With GGA-PBEsol, we obtain for the (11-20) surface of Ti6NO2 (P-31m) (7.7 Å film) a work function of 3.42 eV.
Calculations on the (11-20) surface of Ti₃TaIn₂ (No. 164) (9.3 Å slab) with HSE yield a work function of 4.59 eV.
With r2SCAN+SOC, we obtain for the (11-20) surface of Sc₂In₂S (No. 166) (8.7 Å slab) a work function of 3.13 eV.
With HSE, we obtain for the (0 1 0) surface of Ag₂In (No. 62) (8.4 Å slab) a work function of 4.11 eV.
With GGA-PBEsol, we obtain for the (1 0 0) surface of IrAgGe₂ (No. 31) (3.7 Å slab) a work function of 4.85 eV.
With GGA-PBEsol, we obtain for the (110) surface of NbPd (P4/mmm) (11.8 Å film) a work function of 4.32 eV.
Calculations on a slab cut parallel to the (110) plane of Sc₃GaO (≈13-Å-thick layer with the outermost Sc substituted by Y, indices in the ordered crystal's lattice basis) with HSE yield a work function of 2.81 eV.
With r2SCAN+SOC, we obtain for the (1 1 0) surface of Pt₅Cu (No. 123) (5.8 Å slab) a work function of 5.48 eV.
Calculations on the (1 1 0) surface of TiIr₄Al₅ (No. 123) (8.3 Å slab) with mBEEF yield a work function of 5.04 eV.
Calculations on the (1 1 0) surface of AuSn (No. 62) (9.9 Å slab) with WC yield a work function of 4.31 eV.
With HSE, we obtain for the (101) surface of Nb5S4 (I4/m) (12.5 Å film) a work function of 3.65 eV.
Calculations on the (0 1 0) surface of IrPdSi₂ (No. 11) (10.5 Å slab) with r2SCAN+SOC yield a work function of 4.78 eV.
Calculations on the (1 1 1) surface of L12 Pt₃Sn (No. 221) (4.6 Å slab) with HSE yield a work function of 5.21 eV.
Calculations on a (100) film of Fe2Pd8Ag (about 13 Å thick (on the ordered crystal's own axes), with Ni for the outermost Fe) with HSE yield a work function of 4.59 eV.
Calculations on the (10-10) surface of Y₃CoAl₃Sn₂ (No. 189) (12.4 Å slab) with r²SCAN yield a work function of 3.47 eV.
Calculations on the (100) surface of YZn2Ga2 (I4/mmm) (8.1 Å film) with GGA-PBEsol yield a work function of 4.19 eV.
With r²SCAN, we obtain for a slab cut parallel to the (001) plane of Ra₂AuO₃ (≈13-Å-thick layer with the outermost Ra substituted by Ca, indices in the ordered crystal's lattice basis) a work function of 2.83 eV.
Calculations on the (11-20) surface of Zr₃O (No. 182) (14.0 Å slab) with r²SCAN yield a work function of 3.32 eV.
Calculations on the (010) surface of FeSeO (P21/c) (5.2 Å film) with GGA-PBEsol yield a work function of 5.36 eV.
With r²SCAN, we obtain for the (1 0 0) surface of Ni₄ZnAl (No. 12) (15.3 Å slab) a work function of 4.39 eV.
Calculations on a (100) film of PdAuSn6Sb2 (about 12 Å thick (on the ordered crystal's own axes), with Bi for the outermost Sn) with LDA yield a work function of 4.45 eV.
With HSE, we obtain for the (1 0 0) surface of ZnAl (No. 129) (4.2 Å slab) (remark: doubtful) a work function of 4.08 eV.
With r²SCAN, we obtain for the (0 0 1) surface of YScPd (No. 62) (16.6 Å slab) a work function of 2.79 eV.
With HSE, we obtain for the (0 1 0) surface of ZrCoGe (No. 62) (5.8 Å slab) a work function of 4.26 eV.